Calculated properties

PBEsol on r2SCAN+rVV10 geometries run on M-phase (P21/c) ZrO2 (-111) film with 6 layers of metal ions and vacuum on both sides, bare, doped with 1 Ta for Zr and 1 N for O per 44 Å² cell, dopants in the outermost cation layer (remark: the same calculation in r2SCAN+rVV10 missed its lab check) finished: segregation energy from the film's middle (negative if favorable) = -0.391 eV per Ta